a-Si₃N₄ surface model with 4.3 NH₂ sites and 4.3 NH sites per nm², etch step (*N)2Si(OH)2 + H2O(g) → (*N)Si(OH)3 + *NH (H2O breaking the Si-N back bond; once the site has reacted with 1 H2O), central Si with r(Si–O) = 1.65, 1.66 Å and r(Si–N) = 1.74, 1.74 Å before reaction, scissile bond 1.74 Å, A_cell = 1.16 nm² by r2SCAN+rVV10 (remark: its edge-sharing tetrahedra may be unusually reactive; one patch of a glass that a learned potential made; one site of one small amorphous model; the surface is metastable, as it has a lower form) → calculated gap of the thin slab with its surface states (with the products adsorbed) 3.88 eV
(101)-oriented SiO₂ in the alpha-cristobalite phase with 4.9 surface Cl atoms per nm², etch step (*O)3SiCl + HF(g) + H2O(g) → (*O)2SiClF + *OH + H2O(g) (HF breaking the Si-O back bond, with H2O as the proton's relay), supercell cross-section 1.63 nm² by HSE06-D3(BJ)//r2SCAN+rVV10 → calculated gap of the thin slab with its surface states (before the step) 7.76 eV, highest occupied level of the slab (before the step, relative to vacuum) -9.27 eV, lowest unoccupied level of the slab (before the step, relative to vacuum) -1.51 eV, calculated gap of the thin slab with its surface states (at the transition state) 7.23 eV, calculated gap of the thin slab with its surface states (after the step, with any gaseous product gone) 7.62 eV, highest occupied level of the slab (after the step, with any gaseous product gone, relative to vacuum) -9.08 eV
H:Si(100)-2×1 with both atoms of every dimer singly terminated, reaction Si-H* + Al(acac)3 → Si-Al(acac)2* + Hacac (ligand exchange on a hydrogen-ended surface), slab area 1.18 nm² per cell by HSE06-D3(BJ)//r2SCAN+rVV10 (remark: crowded by its periodic images; its k-points omit Γ, so the gap may be too wide) → calculated gap of the thin slab with its surface states (at the transition state) 2.09 eV
amorphous Al₂O₃ surface with 7.2 fluorine atoms per square nanometer, etch step *AlF2 + *O + HF(g) + H2O(g) → *AlF2-F + *O-H + H2O(g), where F is shared with Al (HF splitting its H-F bond over AlF2 and O, with H2O as the proton's relay), site with one Al initially bonded to two F (1.65, 1.72 Å) and two O (1.79, 1.82 Å), cell area 1.11 nm² by HSE06-D3(BJ)//r2SCAN+rVV10 (remark: one patch of a glass that a learned potential made; one site of one small amorphous model; the surface is metastable, as it has a lower form) → calculated gap of the thin slab with its surface states (before the step) 5.53 eV, highest occupied level of the slab (before the step, relative to vacuum) -9.30 eV, lowest unoccupied level of the slab (before the step, relative to vacuum) -3.77 eV
Si(001)-2×1 topped by a layer of Ge and otherwise clean, reaction SnH2* → SnH* + H* (decomposition of an adsorbed fragment; the group's H moves to a surface Ge atom that is two bonds from its site) bridging the two atoms of one dimer (Ge and Ge), slab area 2.36 nm² per cell by r2SCAN+rVV10 (remark: its k-points omit Γ, so the gap may be too wide) → calculated gap of the thin slab with its surface states (before the step) 0.82 eV, calculated gap of the thin slab with its surface states (at the transition state) 0.89 eV, calculated gap of the thin slab with its surface states (with the products adsorbed) 0.79 eV
bare (110)-oriented In₀.₅Ga₀.₅As substrate, etch step CH2F2(g) → CH2F (on 1 As) + F (on 1 Ga) (CH2F2 breaking its C-F bond), supercell cross-section 1.46 nm² by HSE06-D3(BJ)//r2SCAN+rVV10 (remark: its k-points omit Γ, so the gap may be too wide; the alloy is an ordered stand-in) → calculated gap of the thin slab with its surface states (before the step) 1.97 eV, highest occupied level of the slab (before the step, relative to vacuum) -5.54 eV, lowest unoccupied level of the slab (before the step, relative to vacuum) -3.56 eV, calculated gap of the thin slab with its surface states (at the transition state) 1.99 eV, calculated gap of the thin slab with its surface states (with the products adsorbed) 2.00 eV
hydroxylated monoclinic HfO₂(-111) surface bearing 2.3 terminal OH, 2.3 bridging OH and 2.3 H₂O per nm², reaction O-H* + BCl3 → O-BCl2* + HCl (first ligand exchange), slab area 1.31 nm² per cell by r2SCAN+rVV10 (remark: other bonds change too) → calculated gap of the thin slab with its surface states (at the transition state) 4.63 eV
amorphous InGaZnO₄ surface with 6.9 OH groups per square nanometer, reaction O-H* + SnCl4 → O-SnCl3* + HCl (first ligand exchange), slab area 1.16 nm² per cell by HSE06-D3(BJ)//r2SCAN+rVV10 (remark: one patch of a glass that a learned potential made) → calculated gap of the thin slab with its surface states (before the step) 3.01 eV, highest occupied level of the slab (before the step, relative to vacuum) -6.69 eV, lowest unoccupied level of the slab (before the step, relative to vacuum) -3.68 eV
pristine (010) facet of β-phase Ga₂O₃, etch step *Ga + *OH + HF(g) → *Ga-F + H2O(g) (HF turning OH into H2O; once the site has reacted with 1 HF), supercell cross-section 1.37 nm² by r2SCAN+rVV10 (remark: the surface is metastable, as it has a lower form) → calculated gap of the thin slab with its surface states (before the step) 1.86 eV, calculated gap of the thin slab with its surface states (at the transition state) 1.91 eV, calculated gap of the thin slab with its surface states (after the step, with any gaseous product gone) 1.88 eV
(100) germanium with a 2×1 dimer reconstruction and every dimer atom singly F-terminated, etch step (*Ge)2GeF2 + H2O(g) → (*Ge)GeF2(OH) + *GeH (H2O breaking the Ge-Ge back bond; once the site has reacted with 1 F2), supercell cross-section 1.28 nm² by HSE06-D3(BJ)//r2SCAN+rVV10 (remark: its k-points omit Γ, so the gap may be too wide) → calculated gap of the thin slab with its surface states (before the step) 1.75 eV, highest occupied level of the slab (before the step, relative to vacuum) -7.62 eV, lowest unoccupied level of the slab (before the step, relative to vacuum) -5.87 eV, calculated gap of the thin slab with its surface states (at the transition state) 1.78 eV, calculated gap of the thin slab with its surface states (with the products adsorbed) 1.84 eV